First-principles data

compound  symmetry  case  functional  remark  result
Q³ α-cristobalite SiO2(101) surface (4.9 SiOH nm⁻²)  -  band of the Si-O stretch of O bonded to Hf and Si (mixed with the Hf-O stretch of O bonded to Hf and Si; motion of the slab's own bonds; one mode per cell) at the reacting site after the step O-HfCl3* + glycol → O-HfCl2(OCH2CH2OH)* + HCl (earlier: HfCl4 binds at O-H and loses Cl as HCl), supercell cross-section 1.6 nm²  r2SCAN+rVV10  such values missed their lab check in r2SCAN+rVV10; the product may have lower forms  harmonic normal-mode frequency 1029 1/cm
wurtzite AlN  No. 186  Al-site B neighboring Al-site Ge (BAl–GeAl), charge +1, Cs symmetry, local vibrational mode: the highest of 2, mostly of atoms other than the defect's B, in a phonon gap  RPBE at r2SCAN's lattice  its lab check passed, but had no case like this  mode frequency (harmonic) 607 1/cm
cubic Y2O3  -  O-site N neighboring Y-site Si (NO–SiY), charge -2, C1 symmetry, local vibrational mode: the highest of 3, mainly a stretch of Si-N  RPBE at r2SCAN's lattice  its lab check passed, but had no case like this  mode frequency (harmonic) 854 1/cm
hydroxylated α-Al2O3(0001), with 15.3 bridging OH per nm²  -  band of the O-H stretch of hydrogen-bonded OH bonded to two Al (the higher in wavenumber of 2 such; one mode per cell) at the reacting site after the step O-SiMe3* + ZnEt2 → O-ZnEt* + SiMe3Et (earlier: SiMe3(NMe2) binds at O-H and loses NMe2 as HNMe2), 1.4 nm² cell  r2SCAN+rVV10  such values missed their lab check in r2SCAN+rVV10; the product may have lower forms  harmonic normal-mode frequency 3751 1/cm; ω_harm (D in place of H) 2727 1/cm
monoclinic HfO2  P21/c  Si on Hf's site next to interstitial Cu, charge +2, C1 symmetry, local vibrational mode: the only one, mainly a stretch of O-Si  HSE06 at r2SCAN's lattice  its lab check passed, but had no case like this; may lie within the host's longitudinal optical band  mode frequency (harmonic) 876 1/cm
zincite (ZnO)  -  Zn-site Al neighboring Zn-site Cu (AlZn–CuZn), charge 0, C1 symmetry, local vibrational mode: the 4th highest of 7, mostly of atoms other than the defect's Al  r²SCAN  its lab check passed, but had no case like this; the structure may be metastable in r2SCAN  mode frequency (harmonic) 658 1/cm
amorphous InGaZnO4 with 6.9 OH per nm²  -  band of the Si-O stretch of OH bonded to Si (mixed with the bend of OH bonded to Ga and In; bend of OH bonded to two Zn; one mode per cell) at the reacting site after the step O-SiH3* + H2O → O-SiH2(OH)* + H2 (earlier: SiH3(NiPr2) binds at O-H and loses NiPr2 as HNiPr2), 1.2 nm² cell  rev-vdW-DF2  such values missed their lab check in r2SCAN+rVV10; one small patch, and a learned potential made the glass; the product may have lower forms  harmonic normal-mode frequency 899 1/cm
cubic GaP  -  P-site O neighboring Ga-site Si (OP–SiGa), charge 0, Cs symmetry, local vibrational mode: the 3rd highest of 6  HSE06 at r2SCAN's lattice  -  harmonic mode frequency ω (64-site supercell, Brillouin zone sampled at one point) 448 1/cm